| Crystal | Symmetry | Functional | Remark | ΔE$_{mix}$ vs. I$\bar{4}$2d CdSnP$_{2}$ and I$\bar{4}$2d MgSnP$_{2}$ [meV per atom] |
|---|---|---|---|---|
| MgCdSn2P4 | I-4 | PBEsol+D3(BJ) | doubtful: it includes the strain energy of another functional's geometry | -0.700 |